DFT results

According to DFT-HSE06, SnICl (Pmn21) has a calculated band gap of 2.76 eV.